SiH(CH$_{3}$)$_{3}$ adsorbed on an Ir(111) slab already carrying 2.5 Me-amd per nm², 1.61 nm² cell, Me-amd: N,N'-dimethylacetamidinate by rev-vdW-DF2 (remark: this method missed its lab check on clean surfaces) → adsorption energy (negative if bound) -0.57 eV